Relaxed structures from a DFT study of these cases:
- C on O's site with added F near the interface of amorphous HfO2 on amorphous In2O3
- C on O's site near the interface of amorphous HfO2 on amorphous In2O3

They can include metastable forms and reference structures, such as a clean host or a free molecule. Learned potentials proposed many of the starting structures, and made any amorphous part.

A periodic cell (CFHf40In52O157, charge +3), relaxed in r2SCAN:
251
Lattice="11 0 0 0 11 0 0 0 26.2338" pbc="T T T"
O 10.879 9.496 0.008
Hf 5.528 5.491 0.243
Hf 7.73 8.161 0.197
O 9.525 7.168 0.27
O 5.832 9.482 0.263
O 10.933 4.583 0.454
In 9.821 0.228 0.622
O 1.062 0.825 0.568
In 1.781 5.681 0.553
O 3.854 6.449 0.559
O 7.717 0.877 0.745
O 2.704 3.665 0.971
O 2.771 9.661 1.123
In 5.716 0.345 1.385
In 0.754 2.881 1.371
In 4.313 8.297 1.392
O 3.776 1.266 1.589
O 6.485 7.251 1.646
O 8.652 9.354 1.672
O 9.905 1.972 1.896
In 10.72 8.337 1.866
In 7.92 2.813 1.988
O 5.592 4.585 2.007
O 1.471 7.218 2.079
In 2.122 0.134 2.448
O 6.101 2.006 2.667
In 4.21 3.062 2.654
O 1.023 4.713 2.882
O 8.221 4.63 3.097
O 0.192 10.172 3.093
O 5.581 10.164 3.246
O 1.345 1.917 3.285
In 6.432 5.933 3.349
In 7.411 9.129 3.286
O 4.262 7.48 3.393
In 10.15 5.315 3.49
In 2.385 6.42 3.742
O 9.982 7.419 3.663
In 10.298 1.392 3.917
O 8.264 1.909 4.081
O 3.533 4.48 4.128
O 7.067 7.527 4.494
O 2.667 10.54 4.518
In 6.341 0.906 4.572
O 4.329 1.949 4.648
In 1.624 3.554 4.596
O 10.444 3.432 4.811
In 4.225 9.037 4.839
O 7.865 10.331 4.946
In 0.79 9.549 5.037
In 8.205 3.632 5.288
O 6.358 4.949 5.274
O 2.251 8.023 5.278
O 1.364 5.556 5.515
In 8.931 7.538 5.516
O 9.191 5.506 5.615
O 10.696 0.429 5.721
In 4.777 3.649 5.796
In 3.204 0.842 6.133
O 6.696 2.386 6.216
O 5.099 10.664 6.203
O 1.846 2.555 6.436
O 10.339 8.831 6.481
O 4.609 7.902 6.685
In 8.972 10.513 6.655
In 10.808 4.817 6.755
In 6.047 6.341 6.851
In 2.626 6.687 6.954
O 7.547 7.907 7.084
O 4.207 5.177 7.194
In 0.326 1.538 7.511
O 4.211 2.3 7.504
O 9.791 3.069 7.501
O 1.878 10.872 7.621
In 6.023 1.349 7.894
In 5.729 9.325 7.877
O 1.488 4.99 8.105
O 7.424 10.753 8.117
O 10.109 0.04 8.446
O 7.217 5.157 8.393
O 9.849 5.956 8.367
In 2.889 3.577 8.47
O 1.55 7.645 8.467
In 0.41 9.335 8.564
In 8.232 7.186 8.923
O 4.724 10.897 9.081
In 8.992 3.908 9.216
O 1.48 2.125 9.332
O 6.146 7.766 9.257
In 2.698 0.34 9.607
In 0.587 6.117 9.589
O 6.476 2.366 9.67
O 9.558 8.678 9.732
In 5.897 4.401 9.756
In 8.618 10.859 10.008
O 3.948 4.348 10.082
O 1.406 9.925 10.41
O 10.557 4.498 10.469
O 9.312 1.984 10.593
O 6.686 10.075 10.944
In 5.517 0.89 10.953
In 0.403 2.734 11.063
O 7.785 4.404 11.102
O 8.327 6.557 11.064
O 3.601 7.392 11.238
In 5.545 8.2 11.177
O 3.526 1.217 11.361
F 5.77 5.926 11.411
O 0.642 7.035 11.463
C 8.074 5.523 11.749
O 1.911 4.266 11.841
In 9.851 8.254 11.811
In 2.058 8.618 11.893
In 3.713 5.398 11.967
O 9.122 10.267 11.981
In 8.299 2.631 12.402
O 6.781 1.251 12.515
O 0.826 1.679 12.824
In 0.458 5.441 12.928
In 2.95 2.46 13.034
O 4.587 3.756 13.083
O 10.003 3.964 13.181
O 5.939 8.623 13.165
In 7.244 10.288 13.208
O 0.349 9.12 13.253
O 9.707 7.029 13.481
O 3.261 9.141 13.494
In 10.383 10.959 13.505
O 9.243 1.631 14.026
In 8.451 5.423 13.983
O 3.952 6.125 14.11
O 7.289 3.565 14.211
O 1.543 3.973 14.378
O 3.646 1.142 14.553
O 8.898 9.515 14.588
Hf 0.084 2.683 14.703
O 6.585 6.066 14.709
Hf 4.598 8.134 14.721
In 2.314 10.521 14.741
O 0.828 6.468 14.779
Hf 5.377 4.342 14.857
O 6.9 0.355 15.129
Hf 10.573 8.114 15.116
O 0.532 0.58 15.194
Hf 2.468 5.565 15.586
Hf 7.926 2.166 15.676
O 9.601 3.643 15.741
O 1.309 8.928 15.676
O 6.298 8.52 15.8
O 3.602 3.883 15.922
O 3.937 9.803 15.997
O 9.017 6.363 16.107
Hf 4.922 0.653 16.171
O 5.904 2.63 16.225
O 3.43 7.245 16.334
Hf 8.08 10.035 16.474
O 9.157 0.805 16.588
Hf 7.03 6.855 16.61
O 0.847 2.507 16.66
O 5.628 5.346 16.84
O 10.022 9.236 16.86
Hf 0.108 0.795 17.442
Hf 9.315 4.707 17.406
O 1.803 5.09 17.412
Hf 2.293 8.557 17.394
O 6.278 10.768 17.473
O 3.625 1.156 17.586
O 8.005 3.174 17.568
Hf 2.571 3.133 17.671
O 7.841 8.36 17.788
O 1.477 10.399 17.928
Hf 6.218 3.962 18.085
O 0.695 7.49 18.084
O 7.642 5.6 18.323
O 4.399 3.36 18.589
O 10.633 4.479 18.806
O 8.52 10.373 18.795
Hf 9.957 8.624 18.852
O 10.084 1.588 19.046
O 1.511 1.689 18.962
Hf 6.586 9.695 19.119
O 3.212 9.065 19.173
O 5.848 7.84 19.349
Hf 2.938 0.165 19.391
Hf 1.238 5.844 19.38
O 3.169 6.292 19.587
O 2.141 3.905 19.651
O 9.057 7.207 19.906
O 4.98 10.736 19.907
O 6.092 4.484 20.129
Hf 0.247 2.942 20.157
Hf 7.132 6.421 20.274
O 10.508 9.925 20.269
Hf 8.951 0.6 20.428
Hf 4.039 7.701 20.52
O 7.208 1.798 20.588
Hf 4.082 3.654 20.554
O 0.498 7.448 20.608
O 3.659 1.69 20.813
O 7.209 10.231 21.043
O 0.303 4.919 21.195
O 1.942 10.737 21.205
O 8.444 5.123 21.276
O 9.588 2.486 21.351
O 5.476 6.706 21.549
Hf 5.638 0.77 21.55
Hf 0.858 9.098 21.743
Hf 7.464 3.48 21.833
Hf 9.912 6.523 21.836
O 1.097 2.464 21.999
O 3.206 4.737 21.995
O 7.814 7.578 22.002
O 2.786 8.053 22.052
O 5.378 2.836 22.168
O 9.326 0.122 22.376
O 10.02 8.518 22.637
O 4.263 10.897 22.724
Hf 2.484 1.05 22.818
Hf 8.062 9.555 22.878
Hf 1.327 4.438 23.032
O 6.473 4.784 23.182
O 0.652 6.459 23.209
Hf 10.244 1.772 23.291
Hf 6.518 6.797 23.412
O 6.787 0.317 23.496
O 8.223 2.78 23.519
Hf 4.457 4.379 23.607
O 6.185 8.822 23.66
O 0.821 0.575 23.816
O 2.998 2.813 23.807
O 1.169 9.023 23.825
O 9.205 6.272 23.89
O 10.774 3.639 24.027
Hf 2.639 7.298 24.019
O 4.606 6.4 24.064
O 2.5 5.221 24.52
Hf 5.035 10.293 24.532
Hf 10.481 7.859 24.678
O 8.602 9.021 24.795
O 3.145 0.415 24.859
O 3.538 8.896 24.93
O 9.358 1.103 25.018
Hf 7.433 1.756 25.083
In 9.391 4.724 25.306
O 6.931 6.542 25.442
O 4.985 3.849 25.493
O 5.488 1.117 25.575
O 1.281 7.365 25.607
Hf 1.785 10.081 25.55
In 3.539 2.227 25.859
O 7.843 3.573 26.171

A periodic cell (CFHf40In52O157, charge +3), relaxed in r2SCAN:
251
Lattice="11 0 0 0 11 0 0 0 26.2338" pbc="T T T"
O 10.914 9.526 0.028
Hf 5.388 5.496 0.126
Hf 7.747 8.235 0.231
O 9.533 7.226 0.305
O 5.847 9.528 0.267
O 10.964 4.605 0.423
O 1.118 0.893 0.534
In 9.84 0.244 0.627
O 3.804 6.533 0.61
In 1.744 5.75 0.665
O 7.731 0.897 0.761
O 2.738 3.733 0.981
O 2.802 9.729 1.129
In 5.726 0.405 1.386
In 0.78 2.929 1.359
In 4.35 8.368 1.423
O 3.803 1.342 1.607
O 8.682 9.415 1.725
O 9.942 1.992 1.868
O 5.598 4.686 1.929
O 6.572 7.525 1.85
In 10.674 8.405 1.93
In 7.969 2.839 1.959
O 1.427 7.325 2.125
In 2.13 0.22 2.422
O 6.116 2.098 2.656
In 4.229 3.168 2.669
O 8.424 4.734 2.791
O 1.082 4.812 2.884
O 0.177 10.296 3.07
In 6.735 5.879 3.188
O 1.382 2.014 3.27
In 7.38 9.11 3.333
O 5.567 10.243 3.264
O 4.195 7.632 3.417
In 10.217 5.383 3.571
In 2.379 6.522 3.772
O 10.054 7.512 3.826
In 10.33 1.448 3.887
O 8.289 2.001 4.072
O 3.552 4.584 4.196
In 6.339 0.994 4.537
O 7.22 7.443 4.55
O 2.59 10.692 4.536
In 1.655 3.63 4.626
O 4.314 2.061 4.669
O 10.509 3.451 4.806
In 4.116 9.238 4.764
O 7.796 10.389 4.942
In 0.73 9.64 5.009
O 6.45 4.886 5.115
O 2.18 8.132 5.287
In 8.331 3.533 5.493
O 1.329 5.628 5.544
O 9.196 5.455 5.581
O 10.646 0.509 5.715
In 4.839 3.741 5.835
In 9.12 7.487 5.777
In 3.157 0.969 6.169
O 6.692 2.402 6.23
In 6.089 6.672 6.187
O 5.029 10.839 6.231
O 1.804 2.631 6.507
O 4.585 8.099 6.512
O 10.389 8.976 6.534
In 8.925 10.551 6.651
In 10.788 4.865 6.873
In 2.552 6.802 6.953
O 4.448 5.488 7.138
O 7.553 7.805 7.184
O 9.615 3.128 7.446
In 0.249 1.595 7.524
O 4.24 2.491 7.558
O 1.833 10.978 7.68
In 5.961 1.271 7.808
In 5.613 9.349 7.858
O 7.335 10.571 8.032
O 1.545 5.045 8.108
O 10.055 6.462 8.066
O 10.009 0.174 8.448
In 2.772 3.506 8.622
O 1.684 7.733 8.581
In 0.378 9.361 8.585
O 7.321 5.171 8.838
In 5.32 5.662 9.122
In 8.287 7.118 9.069
O 4.658 10.956 9.09
O 5.832 7.692 9.173
In 8.569 3.503 9.287
O 1.334 2.179 9.419
O 7.061 1.86 9.462
In 0.568 6.124 9.608
O 9.57 8.798 9.615
In 2.633 0.4 9.681
In 8.474 0.074 9.957
O 3.873 4.597 9.988
O 10.175 4.594 10.155
O 1.412 9.951 10.481
O 9.284 2.079 10.8
In 5.577 1.088 10.9
F 6.155 3.649 10.96
O 6.603 10.232 10.992
In 0.236 3.01 11.128
In 5.708 8.359 11.147
O 3.816 7.385 11.222
O 7.789 7.494 11.222
O 3.592 1.486 11.251
O 0.545 7.175 11.417
O 1.611 4.702 11.545
C 6.298 4.924 11.519
In 9.79 8.405 11.679
In 2.133 8.547 11.854
O 9.097 10.406 11.923
In 3.591 5.391 11.973
O 7.353 4.94 12.141
O 6.765 1.397 12.541
In 8.29 2.818 12.619
O 0.936 1.671 12.723
In 0.191 5.582 12.93
O 10.178 3.786 12.977
In 3.001 2.357 13.119
O 4.489 3.828 13.165
O 6.092 8.56 13.22
O 0.317 9.126 13.247
In 7.291 10.453 13.201
In 10.542 0.059 13.265
In 7.546 6.923 13.29
O 9.576 7.026 13.357
O 3.337 9.157 13.446
O 9.285 1.573 14.05
O 3.6 6.295 13.953
O 1.637 3.912 14.21
O 7.255 3.501 14.399
O 3.705 1.036 14.572
Hf 0.138 2.654 14.644
O 8.775 9.357 14.556
O 6.224 6.161 14.653
O 0.639 6.359 14.835
Hf 4.558 8.049 14.758
In 2.307 10.428 14.753
Hf 5.436 4.19 14.959
O 6.916 0.326 15.149
O 0.558 0.542 15.113
Hf 10.503 8.11 15.079
Hf 2.398 5.51 15.496
Hf 7.992 2.121 15.74
O 9.71 3.561 15.744
O 1.303 8.811 15.66
O 6.311 8.47 15.82
O 3.601 3.866 15.917
O 3.904 9.708 16.04
Hf 4.943 0.584 16.22
O 8.953 6.422 16.15
O 3.458 7.139 16.335
O 5.927 2.513 16.363
Hf 8.065 9.956 16.458
O 9.195 0.702 16.603
O 0.956 2.45 16.591
Hf 7.044 6.812 16.662
O 5.751 5.195 16.821
O 9.987 9.133 16.831
Hf 9.361 4.726 17.315
Hf 0.149 0.789 17.412
O 1.794 5.066 17.38
Hf 2.316 8.499 17.388
O 6.286 10.691 17.485
O 3.646 1.117 17.611
O 8.098 3.154 17.579
Hf 2.595 3.13 17.669
O 7.797 8.318 17.841
O 1.484 10.357 17.883
O 0.708 7.471 18.119
Hf 6.307 3.876 18.156
O 7.66 5.555 18.368
O 4.424 3.366 18.584
O 10.634 4.466 18.773
O 8.528 10.321 18.808
O 1.52 1.663 18.946
Hf 9.958 8.591 18.856
O 10.106 1.544 19.029
Hf 6.593 9.644 19.144
O 3.194 9.014 19.195
Hf 2.936 0.123 19.387
Hf 1.234 5.821 19.378
O 5.834 7.795 19.398
O 2.141 3.88 19.639
O 3.176 6.253 19.602
O 9.068 7.188 19.929
O 4.975 10.696 19.906
Hf 0.242 2.925 20.135
O 6.103 4.458 20.173
Hf 7.138 6.396 20.306
O 10.524 9.89 20.268
Hf 8.96 0.573 20.41
O 7.202 1.781 20.547
Hf 4.076 3.626 20.541
O 0.513 7.415 20.647
Hf 4.04 7.65 20.56
O 3.661 1.661 20.802
O 7.208 10.215 21.053
O 0.307 4.902 21.188
O 1.949 10.707 21.208
O 9.583 2.469 21.324
O 8.45 5.109 21.317
Hf 5.639 0.742 21.539
O 5.489 6.678 21.627
Hf 7.469 3.451 21.825
Hf 0.862 9.076 21.756
Hf 9.913 6.513 21.857
O 1.089 2.44 21.985
O 3.209 4.721 21.975
O 7.824 7.574 22.013
O 2.787 8.001 22.096
O 5.378 2.812 22.166
O 9.335 0.105 22.359
O 10.026 8.509 22.66
O 4.271 10.869 22.714
Hf 2.492 1.034 22.808
Hf 8.066 9.545 22.889
Hf 1.323 4.423 23.031
O 6.503 4.744 23.223
Hf 10.247 1.75 23.275
O 0.577 6.414 23.266
O 6.787 0.285 23.486
O 8.229 2.716 23.485
Hf 6.616 6.749 23.478
Hf 4.461 4.356 23.569
O 6.218 8.777 23.712
O 0.832 0.551 23.808
O 2.977 2.808 23.796
O 1.183 8.996 23.845
O 9.091 6.297 23.928
O 10.757 3.625 24.01
Hf 2.659 7.287 24.068
O 4.684 6.339 24.197
O 2.529 5.222 24.475
Hf 5.058 10.287 24.53
Hf 10.483 7.87 24.711
O 3.167 0.415 24.842
O 8.63 9.066 24.82
O 9.37 1.078 25.009
O 3.557 8.891 24.951
Hf 7.447 1.742 25.078
In 9.402 4.719 25.303
O 4.962 3.797 25.456
Hf 1.805 10.094 25.55
O 5.5 1.112 25.565
O 6.903 6.579 25.586
O 1.286 7.355 25.623
In 3.51 2.225 25.864
O 7.873 3.537 26.118

A periodic cell (CFHf40In52O157, charge +3), relaxed in r2SCAN:
251
Lattice="11 0 0 0 11 0 0 0 26.2338" pbc="T T T"
O 10.903 9.53 0.015
Hf 5.393 5.487 0.126
Hf 7.739 8.234 0.234
O 9.523 7.232 0.306
O 5.827 9.53 0.271
O 1.101 0.894 0.529
O 10.922 4.608 0.46
In 9.809 0.239 0.623
O 3.792 6.518 0.572
In 1.724 5.742 0.681
O 7.705 0.913 0.76
O 2.711 3.726 0.966
O 2.777 9.731 1.113
In 5.708 0.405 1.388
In 0.762 2.918 1.362
In 4.31 8.358 1.378
O 3.783 1.337 1.59
O 8.678 9.448 1.71
O 9.925 1.986 1.86
O 5.572 4.702 1.94
O 6.588 7.533 1.854
In 10.682 8.414 1.904
In 7.945 2.845 1.965
O 1.434 7.332 2.128
In 2.116 0.214 2.413
In 4.192 3.165 2.638
O 6.082 2.108 2.657
O 8.338 4.708 2.905
O 1.075 4.821 2.887
O 0.188 10.277 3.083
In 6.645 5.922 3.241
O 1.382 2.008 3.281
In 7.38 9.122 3.322
O 5.573 10.258 3.286
O 4.192 7.599 3.366
In 10.19 5.368 3.522
O 9.985 7.489 3.726
In 2.361 6.519 3.788
In 10.313 1.425 3.876
O 8.277 1.98 4.051
O 3.517 4.584 4.141
In 6.349 1.007 4.536
O 2.639 10.642 4.494
O 7.132 7.491 4.584
O 4.287 2.073 4.681
O 10.475 3.447 4.737
In 1.614 3.634 4.651
In 4.159 9.176 4.739
In 0.776 9.634 5.025
O 7.818 10.384 4.955
O 6.462 4.963 5.169
O 2.216 8.104 5.307
In 8.33 3.589 5.418
O 9.238 5.508 5.596
O 1.351 5.611 5.585
In 9.074 7.548 5.645
O 10.668 0.489 5.698
In 4.799 3.821 5.73
In 3.15 0.925 6.106
O 6.689 2.466 6.169
O 5.076 10.927 6.257
In 6.144 6.706 6.395
O 1.872 2.603 6.527
O 4.631 8.171 6.529
O 10.411 8.936 6.502
In 8.937 10.523 6.667
In 10.764 4.967 6.936
In 2.64 6.792 7.01
O 4.487 5.507 7.118
O 7.654 7.989 7.142
O 9.673 3.127 7.387
In 0.265 1.572 7.485
O 1.891 10.963 7.63
In 5.945 1.358 7.745
O 4.368 2.833 7.661
In 5.666 9.437 7.891
O 1.551 5.052 8.13
O 7.38 10.794 8.111
O 10.02 6.458 8.251
O 10.081 0.116 8.42
O 7.397 5.158 8.562
O 1.667 7.693 8.589
In 0.362 9.29 8.577
In 2.658 3.474 8.698
In 5.513 4.454 8.808
O 4.674 0.078 9.046
In 8.167 7.168 9.058
O 5.968 7.788 9.103
In 8.632 3.511 9.219
O 1.303 2.079 9.43
O 6.602 2.517 9.365
In 2.638 0.342 9.672
In 0.578 6.062 9.684
O 9.513 8.858 9.659
O 3.924 4.481 10.049
In 8.589 10.892 9.993
O 10.275 4.407 10.107
O 1.395 9.913 10.444
O 9.136 1.972 10.684
In 5.589 1.144 10.835
O 6.589 10.252 10.941
In 5.675 8.313 11.065
O 3.584 1.449 11.249
In 0.226 2.843 11.155
O 3.731 7.436 11.22
O 7.763 7.422 11.195
O 6.375 3.991 11.359
O 1.541 4.698 11.501
O 0.482 7.149 11.453
In 9.749 8.367 11.718
C 5.825 4.887 11.791
In 3.438 5.462 11.942
In 2.076 8.571 11.899
O 9.057 10.351 12.003
F 8.327 4.978 12.26
O 6.753 1.425 12.491
In 8.311 2.829 12.602
O 0.937 1.533 12.774
In 0.041 5.537 12.918
O 10.299 3.624 12.962
In 2.989 2.311 13.107
O 6.09 8.509 13.148
O 4.415 3.857 13.173
In 7.507 6.718 13.166
In 7.199 10.436 13.166
O 0.351 9.088 13.268
O 9.524 7.081 13.426
O 3.351 9.181 13.453
In 10.401 10.922 13.49
O 3.533 6.325 13.922
O 9.258 1.572 14.067
O 1.667 3.85 14.212
O 7.218 3.481 14.359
O 3.698 1.022 14.589
O 6.191 6.121 14.608
O 8.891 9.467 14.593
Hf 0.167 2.6 14.653
Hf 4.559 8.036 14.713
O 0.599 6.287 14.816
In 2.293 10.408 14.76
Hf 5.416 4.163 14.968
O 6.901 0.313 15.124
Hf 10.492 8.052 15.136
O 0.552 0.507 15.202
Hf 2.38 5.493 15.47
Hf 7.987 2.12 15.721
O 9.713 3.567 15.707
O 6.339 8.461 15.744
O 1.304 8.764 15.671
O 3.598 3.863 15.931
O 3.899 9.688 16.057
Hf 4.936 0.569 16.223
O 8.981 6.439 16.152
O 3.479 7.112 16.314
O 5.925 2.502 16.363
Hf 8.075 9.96 16.471
O 9.184 0.711 16.619
O 0.941 2.449 16.625
Hf 7.055 6.816 16.624
O 5.768 5.192 16.802
O 9.985 9.111 16.881
Hf 9.373 4.718 17.294
Hf 0.151 0.773 17.439
O 1.787 5.062 17.369
Hf 2.36 8.483 17.377
O 6.293 10.69 17.48
O 3.638 1.114 17.612
O 8.103 3.159 17.558
Hf 2.595 3.124 17.67
O 7.74 8.314 17.821
O 1.49 10.334 17.896
Hf 6.316 3.879 18.148
O 0.733 7.457 18.107
O 7.666 5.559 18.352
O 4.43 3.368 18.579
O 10.628 4.462 18.767
O 8.537 10.296 18.823
Hf 10.017 8.584 18.896
O 1.511 1.644 18.965
O 10.09 1.551 19.038
Hf 6.595 9.641 19.143
O 3.207 9.002 19.204
Hf 2.936 0.113 19.388
Hf 1.238 5.813 19.358
O 5.826 7.804 19.428
O 2.138 3.871 19.631
O 3.179 6.239 19.598
O 9.059 7.198 19.926
O 4.979 10.713 19.892
Hf 0.234 2.924 20.134
O 6.112 4.459 20.163
Hf 7.138 6.396 20.291
O 10.543 9.915 20.288
Hf 8.953 0.573 20.415
O 7.202 1.787 20.549
Hf 4.079 3.629 20.533
O 0.492 7.439 20.614
Hf 4.035 7.633 20.57
O 3.657 1.665 20.804
O 7.199 10.222 21.057
O 0.305 4.91 21.177
O 1.962 10.697 21.216
O 9.578 2.476 21.334
O 8.446 5.115 21.319
Hf 5.634 0.748 21.53
O 5.487 6.653 21.628
Hf 7.47 3.456 21.827
Hf 0.868 9.074 21.767
Hf 9.907 6.519 21.851
O 1.082 2.442 21.984
O 3.204 4.719 21.966
O 7.816 7.579 22.01
O 2.777 7.989 22.103
O 5.379 2.821 22.158
O 9.323 0.112 22.366
O 10.021 8.513 22.658
O 4.272 10.871 22.709
Hf 2.49 1.038 22.799
Hf 8.056 9.548 22.891
Hf 1.319 4.427 23.019
O 6.504 4.742 23.236
O 0.576 6.422 23.246
Hf 10.241 1.754 23.278
O 6.783 0.292 23.493
O 8.23 2.733 23.496
Hf 6.607 6.751 23.47
Hf 4.457 4.361 23.562
O 6.207 8.781 23.707
O 0.827 0.548 23.802
O 2.978 2.809 23.785
O 9.093 6.296 23.927
O 1.176 8.99 23.853
O 10.765 3.627 24.02
Hf 2.651 7.281 24.08
O 4.675 6.342 24.185
O 2.522 5.216 24.465
Hf 5.05 10.29 24.526
Hf 10.471 7.868 24.707
O 3.16 0.418 24.828
O 8.62 9.066 24.819
O 9.355 1.086 25.012
O 3.546 8.892 24.958
Hf 7.429 1.75 25.077
In 9.392 4.709 25.295
O 4.953 3.796 25.453
Hf 1.788 10.112 25.535
O 5.485 1.115 25.562
O 6.893 6.587 25.58
O 1.261 7.328 25.624
In 3.498 2.227 25.848
O 7.851 3.554 26.129

A periodic cell (CFHf40In52O157, charge +3), relaxed in r2SCAN:
251
Lattice="11 0 0 0 11 0 0 0 26.2338" pbc="T T T"
O 10.881 9.512 0.026
Hf 7.713 8.164 0.237
Hf 5.521 5.524 0.295
O 9.514 7.182 0.297
O 5.819 9.502 0.287
O 10.93 4.59 0.513
O 3.832 6.478 0.535
In 9.807 0.233 0.627
O 1.064 0.857 0.557
In 1.765 5.705 0.64
O 7.724 0.873 0.746
O 2.704 3.701 0.989
O 2.766 9.736 1.115
In 5.714 0.378 1.39
In 0.767 2.878 1.364
In 4.259 8.327 1.379
O 3.781 1.315 1.607
O 6.468 7.255 1.673
O 8.649 9.344 1.721
O 9.912 1.975 1.882
In 10.716 8.376 1.9
In 7.95 2.871 2.005
O 5.566 4.642 2.072
O 1.512 7.336 2.069
In 2.124 0.185 2.458
O 6.111 2.064 2.627
In 4.197 3.106 2.703
O 1.114 4.854 2.928
O 8.3 4.742 2.962
O 0.181 10.246 3.105
O 1.385 1.993 3.28
In 7.375 9.164 3.325
O 5.573 10.239 3.284
In 6.56 5.916 3.389
O 4.194 7.59 3.38
In 10.187 5.316 3.533
In 2.35 6.517 3.774
O 10.153 7.447 3.758
In 10.299 1.409 3.894
O 8.268 2.024 4.079
O 3.557 4.518 4.23
In 6.381 1.008 4.53
O 7.193 7.529 4.499
O 2.635 10.612 4.531
In 1.611 3.624 4.649
O 4.386 1.981 4.679
O 10.468 3.432 4.704
In 4.207 9.115 4.829
O 7.834 10.421 4.935
In 0.779 9.638 5.067
O 6.51 4.956 5.356
O 2.226 8.082 5.36
In 8.371 3.584 5.504
In 9.058 7.543 5.549
O 1.38 5.58 5.626
O 10.617 0.483 5.722
O 9.311 5.506 5.681
In 4.875 3.701 5.828
In 3.16 0.917 6.15
O 6.747 2.359 6.257
O 4.926 10.644 6.32
O 1.81 2.615 6.495
O 4.677 7.819 6.511
O 10.414 8.934 6.561
In 8.854 10.507 6.699
In 6.21 6.407 6.936
In 2.815 6.634 6.876
In 10.832 5.053 7.03
O 7.786 7.813 7.132
O 4.363 5.182 7.305
O 9.689 3.209 7.421
In 0.245 1.614 7.488
O 4.206 2.363 7.476
O 1.777 10.905 7.662
In 5.97 1.297 7.86
In 5.21 9.314 8.032
O 7.29 10.682 8.134
O 1.669 5.205 8.214
O 9.988 0.191 8.416
O 10.332 6.648 8.384
In 2.928 3.611 8.508
O 7.392 5.196 8.58
In 0.249 9.39 8.567
O 2.289 7.83 8.761
O 4.606 0.139 9.145
In 8.353 7.197 9.051
O 6.117 7.69 9.077
In 8.617 3.451 9.266
C 3.38 8.331 9.255
O 1.402 2.248 9.366
O 6.572 2.498 9.538
In 2.558 0.449 9.654
O 9.52 8.9 9.755
In 0.646 5.906 9.87
In 5.97 4.591 9.977
In 8.537 10.867 10.013
O 10.272 4.36 10.074
O 3.996 4.302 10.187
O 1.251 9.989 10.376
O 3.563 8.205 10.529
O 9.181 1.878 10.673
In 5.481 1.073 10.92
O 6.629 10.268 10.883
In 5.901 8.303 11.037
In 0.208 2.803 11.134
O 7.847 7.291 11.217
O 3.479 1.285 11.382
O 7.458 4.398 11.465
O 1.538 4.708 11.51
F 5.346 6.195 11.547
O 0.475 7.168 11.492
In 9.63 8.296 11.851
In 1.832 8.733 11.932
In 3.498 5.139 12.07
O 8.959 10.308 12.085
In 8.195 2.717 12.49
O 6.613 1.358 12.592
O 0.861 1.569 12.784
O 10.146 3.706 12.902
In 7.578 5.948 12.874
In 0.145 5.51 13.018
O 5.833 8.712 13.063
In 2.939 2.217 13.168
O 4.475 3.656 13.169
In 7.106 10.393 13.228
O 0.175 9.029 13.312
O 9.429 6.812 13.417
O 3.157 9.127 13.423
In 10.26 10.878 13.597
O 3.499 6.289 13.815
O 9.216 1.614 14.051
O 1.604 3.901 14.152
O 7.298 3.592 14.328
O 6.218 6.105 14.436
O 3.647 0.972 14.636
Hf 0.102 2.627 14.618
Hf 4.547 8.033 14.59
O 8.844 9.401 14.661
In 2.236 10.396 14.813
Hf 5.424 4.157 14.914
O 0.608 6.304 14.892
O 6.913 0.33 15.166
O 0.5 0.525 15.186
Hf 10.407 7.99 15.215
Hf 2.387 5.502 15.505
O 6.243 8.459 15.64
Hf 7.974 2.162 15.704
O 9.707 3.595 15.726
O 1.222 8.778 15.697
O 3.582 3.864 15.887
O 3.871 9.682 16.03
Hf 4.931 0.558 16.232
O 9.028 6.475 16.169
O 3.445 7.117 16.235
O 5.912 2.537 16.284
Hf 7.049 6.855 16.488
Hf 8.072 10.002 16.525
O 9.183 0.751 16.617
O 0.96 2.458 16.571
O 5.757 5.251 16.712
O 9.952 9.085 16.94
Hf 9.351 4.749 17.314
Hf 2.372 8.503 17.347
Hf 0.149 0.816 17.442
O 1.802 5.057 17.379
O 8.063 3.188 17.549
O 6.279 10.727 17.509
O 3.653 1.123 17.626
Hf 2.594 3.123 17.673
O 7.585 8.341 17.732
O 1.464 10.348 17.896
Hf 6.287 3.952 18.103
O 0.77 7.452 18.091
O 7.633 5.61 18.299
O 4.424 3.413 18.561
O 10.627 4.478 18.758
O 8.55 10.27 18.832
O 1.51 1.671 18.944
O 10.085 1.575 19.039
Hf 10.125 8.608 18.959
O 3.207 9.027 19.17
Hf 6.591 9.651 19.159
Hf 2.939 0.128 19.406
Hf 1.249 5.824 19.358
O 5.813 7.843 19.45
O 2.143 3.885 19.635
O 3.18 6.262 19.591
O 9.04 7.259 19.894
O 4.971 10.71 19.927
Hf 0.235 2.948 20.143
O 6.124 4.477 20.128
Hf 7.139 6.42 20.265
O 10.569 9.981 20.33
Hf 8.956 0.584 20.431
Hf 4.098 3.659 20.543
O 7.215 1.803 20.577
O 0.47 7.503 20.572
Hf 4.027 7.667 20.559
O 3.67 1.693 20.791
O 7.212 10.245 21.065
O 0.302 4.94 21.159
O 1.979 10.728 21.228
O 9.593 2.491 21.342
O 8.453 5.14 21.286
Hf 5.645 0.773 21.549
O 5.472 6.65 21.568
Hf 7.469 3.488 21.838
Hf 0.882 9.109 21.799
Hf 9.906 6.546 21.852
O 1.099 2.478 21.987
O 3.211 4.726 21.979
O 7.81 7.585 22.013
O 2.773 8.052 22.085
O 5.386 2.845 22.155
O 9.316 0.14 22.386
O 10.016 8.535 22.658
O 4.271 10.922 22.737
Hf 2.501 1.08 22.822
Hf 8.054 9.568 22.906
Hf 1.33 4.46 23.015
O 6.485 4.782 23.207
O 0.659 6.478 23.167
Hf 10.246 1.789 23.289
Hf 6.512 6.8 23.422
O 6.79 0.321 23.513
O 8.234 2.772 23.511
Hf 4.455 4.404 23.614
O 6.171 8.832 23.662
O 0.833 0.58 23.805
O 3.012 2.83 23.81
O 9.219 6.283 23.911
O 1.16 9.025 23.872
O 10.783 3.659 24.03
O 4.596 6.426 24.056
Hf 2.629 7.302 24.064
O 2.505 5.226 24.493
Hf 5.035 10.31 24.546
Hf 10.465 7.877 24.71
O 8.584 9.033 24.825
O 3.155 0.454 24.863
O 9.374 1.116 25.02
O 3.522 8.922 24.959
Hf 7.446 1.768 25.095
In 9.411 4.742 25.337
O 4.985 3.892 25.512
O 6.914 6.56 25.46
O 5.495 1.141 25.58
O 1.237 7.303 25.611
Hf 1.778 10.146 25.553
In 3.562 2.266 25.875
O 7.86 3.577 26.168
